3C-SiC (F-43m), interstitial Si, 3C polytype, charge +3, spin 1/2, about C3v symmetry, nucleus: C with 4 Si at 1.87 to 1.89 Å, 5.65 Å from the atom with the most spin, mean of 4 alike / r²SCAN on HSE06 geometries (remark: the cell is far too small for this state) / spin density integrated over the atom's Voronoi cell 0.003 electrons
ferroelectric orthorhombic hafnium oxide, F replacing O paired with an O monovacancy (F_O–V_O), charge 0, spin 1/2, on the O site with 3 Hf at a mean 2.10 Å and the O site with 4 Hf at a mean 2.18 Å, about C1 symmetry, nucleus: Hf with 5 O at 2.05 to 2.33 Å and 1 F at 2.33 Å, with the most spin / PBEsol on HSE06 geometries (remark: the electron may be partly the host's own) / spin density integrated over the atom's Voronoi cell 0.218 electrons